Calculated properties

Within PBE+U, GaFeO<sub>3</sub> (Pm-3m) (remark: doubtful) is found to have a volume of 11.1 Å3/atom. Within rev-vdW-DF2, GeSb2SeTe3 (R3m) is found to have a volume of 28.9 Å3/atom.